crystal, case, theory, remark, "log10 k at 100 °C (high-pressure limit, k in cm³ molecule⁻¹ s⁻¹)", "log10 k at 200 °C (high-pressure limit, k in cm³ molecule⁻¹ s⁻¹)", "log10 k at 300 °C (high-pressure limit, k in cm³ molecule⁻¹ s⁻¹)", "log10 k at 400 °C (high-pressure limit, k in cm³ molecule⁻¹ s⁻¹)"
gas-phase addition of H₂O to VOCl₃ to form V(OH)₂Cl₃, -, transition-state theory with Eckart tunneling on PBE0-D3(BJ)//ωB97X-D3(BJ), not checked against measurements; may be far slower at low pressure, -30.8, -27.3, -24.9, -23.1
gas-phase reaction MoF6 + cyclo[NHSiH2NHSiH2] → Mo(cyclo[NSiH2NHSiH2])F5 + HF, second reactant: a molecular model of a silazane ring of two Si; surface modeled: silicon nitride, transition-state theory with Eckart tunneling on PBE0-D3(BJ)//ωB97X-D3(BJ), not checked against measurements; a structure keeps a stray imaginary mode, -23.0, -21.3, -20.1, -19.3
the gas-phase ligand exchange RhCl3 + Al(C2H5)3 → Rh(C2H5)Cl2 + Al(C2H5)2Cl, -, transition-state theory with Eckart tunneling on PBE0-D3(BJ)//ωB97X-D3(BJ), "not checked against measurements; in ωB97M-V at 300 °C it's limited by collisions, so only an upper bound; a ground state's spin is unsure; overstated, as the saddle lies below the reactants; the pair may be trapped as a complex", -9.6, -9.5, -9.5, -9.5
gas-phase ligand-exchange reaction BCl₃ + Zn(C₂H₅)₂ → BCl₂CH₂CH₃ + Zn(C₂H₅)Cl, -, transition-state theory with Eckart tunneling on PW6B95-D3(BJ)//ωB97X-D3(BJ), not checked against measurements, -17.0, -16.6, -16.3, -16.0